DFT results

Q: What does DFT (r2SCAN) give for a V_Pt[0] center (site 2 of 3) in tetragonal Pt5Pd3 (P4/mmm) (32 atoms/cell)?
A: The average outward displacement of the defect's nearest neighbors is -0.049 Å and the maximum host-atom displacement Δr_max is 0.083 Å.

Task: estimate the PET-OMat-S (machine-learned potential) result for Sr4Sn2SbP3 (Cm).
Answer: formation energy from the elements -0.79 eV atom⁻¹

Q: What does TM give for a Ni_Co[0] center (next to 8 Co and 4 Fe) in tetragonal Fe2Co5Ni (I4/mmm) (32 atoms/cell)?
A: The density of states within about 0.4 eV of the Fermi energy is 0.866 states/eV per atom, the electron spin polarization in an energy window around EF is -60.05 %, the total spin magnetic moment of the cell is 56.46 μ_B and the maximum spin magnetic moment on a single atom is 2.711 μ_B.

Q: What does HSE03+SOC give for the (110) surface of HgTl (Pm-3m) (13.3 Å film)?
A: The density of states within about 0.2 eV of the Fermi energy is 0.460 states/eV per atom.

Q: What does r²SCAN-L give for S substituting for P in PdP3 (Im-3) (1 in 24)?
A: The density of states within about 0.4 eV of the Fermi energy is 0.385 states/eV per atom.

Q: What does DFT (r2SCAN) give for an Ir_Te center in paratellurite (TeO2) (dopant: Ir, 25%)?
A: The lattice parameter a is 4.835 Å, the c-axis length is 6.885 Å, the average of the 4 shortest interatomic distances from the doping site is 1.993 Å and the relative change in mean atomic volume is -11.01 %.

Q: What does SOGGA give for the orthorhombic Cs2Pt3Te4(1 1 0) surface (Fmmm) (9.0 Å thick)?
A: The electron work function is 4.07 eV.

Q: What does BEEF-vdW give for a (001) film of Y5InTe4 (about 9 Å thick (on the ordered crystal's own axes), with Al for the outermost In)?
A: The density of states within about 0.2 eV of the Fermi energy is 0.425 states/eV per atom.

Q: What does HSEsol give for the hexagonal La2AuZnSi2(11-20) surface (P-6m2) (8.5 Å thick)?
A: The density of states within about 0.2 eV of the Fermi energy is 0.576 states/eV per atom.

Q: What does hybrid DFT (HSE06) give for the tetragonal Hf2MnIr(1 1 0) surface (P4/mmm) (9.0 Å thick)?
A: The electron work function is 4.18 eV.

Q: What does hybrid DFT (HSE06) give for tetragonal Zr2Ta2Rh (I4/mmm)?
A: The computed energy gap is 0.00 eV.

Task: estimate the hybrid DFT (HSE06) result for the tetragonal LaScTiIr2(1 0 0) surface (I-4m2) (6.4 Å thick).
Answer: computed energy gap 0.00 eV